RPBE ΔSCF on r²SCAN+rVV10 geometries predicts that a Si atom (bonded to C and 3 Cl) of intact adsorbed Si(nPr)Cl3 on uncovered (110) face of molybdenum (0.89 nm⁻² coverage) (remark: not checked against measurements; at best metastable, as a reacted form is lower) has a core-level Si 2p3/2 binding-energy shift (relative to Si bonded to C and 3 Cl in gaseous Si(nPr)Cl3, after adding the adsorbate-free surface's work function) of -1.55 eV.